C7Si5 (space group P1) by LDA => electron effective mass 0.52 m₀